DFT results

| Crystal | Case | Functional | Remark | Additional specific resistance due to the solute [fΩ m²] | Specific resistance (resistance × area) [fΩ m²] | Average electron reflection coefficient [%] | Specific Landauer conductance (per unit area) [×10¹⁵ S/m²] |
|---|---|---|---|---|---|---|---|
| aluminum substituted for silicon at the (111) twin boundary in MnP-structured NiSi | solute coverage of 2.63 nm⁻² | PBEsol + Landauer transport | the same calculation in r2SCAN missed its lab check on pure metals' clean boundaries; the solute hardly binds there; the solute's site lies off the boundary plane; may not be converged | 0.010 | 1.48 | 47.8 | 0.3240 |
| F impurity at the hcp Ru (11-24)[1-100] symmetric tilt GB | substitutional at Ru site, 1.55 solute atoms/nm² | LAK + Landauer transport | the same calculation in r2SCAN missed its lab check on pure metals' clean boundaries; may not be converged | 0.037 | 0.786 | 58.2 | 0.7403 |
| Ta substituting for Ti at the (113) twin boundary in C54 TiSi2 | 1.4 solute atoms per nm², with a the shortest axis and c the longest | r²SCAN + Landauer transport | this method missed its lab check on pure metals' clean boundaries; the solute hardly binds there; the solute's site lies off the boundary plane; may not be converged | 0.090 | 1.76 | 51.4 | 0.2921 |
| Mg at the Σ9 (221)[1-10] symmetric tilt grain boundary in fcc Ir | substitutional at Ir site, 1.13 solute atoms/nm² | LAK + Landauer transport | the same calculation in r2SCAN missed its lab check on pure metals' clean boundaries; may not be converged | 0.088 | 0.762 | 59.5 | 0.7801 |
| Mo substituting for Al at the Σ3 (111)[1-10] symmetric tilt grain boundary in CsCl-type RuAl | 6.49 solute atoms per nm² | PBEsol + Landauer transport | the same calculation in r2SCAN missed its lab check on pure metals' clean boundaries; the solute hardly binds there; the solute's site lies off the boundary plane; may not be converged | 0.86 | 2.36 | 76.6 | 0.3248 |
| Ta at the Σ3 (112)[1-10] coherent twin boundary in bcc W | substitutional at W site, 2.71 solute atoms/nm² | LAK + Landauer transport | the same calculation in r2SCAN missed its lab check on pure metals' clean boundaries; the solute hardly binds there; the solute's site lies off the boundary plane; may not be converged | 0.13 | 1.24 | 47.5 | 0.3841 |
| Mn replacing Co at the Σ = 3 (112)[1-10] symmetrical tilt grain boundary in C1 (fluorite) CoSi2 | solute coverage of 2.89 nm⁻² | LDA + Landauer transport | the same calculation in r2SCAN missed its lab check on pure metals' clean boundaries; the solute changed the boundary's structure; what a magnetic solute adds depends strongly on the functional; may not be converged | 0.57 | 2.15 | 63.8 | 0.2964 |
| Ru at the Σ19 (331)[1-10] symmetric tilt grain boundary in fcc Cu | substituting for Cu, 0.9 solute atoms per nm² | PBEsol + Landauer transport | the same calculation in r2SCAN missed its lab check on pure metals' clean boundaries; may not be converged | 0.128 | 0.380 | 30.5 | 0.8036 |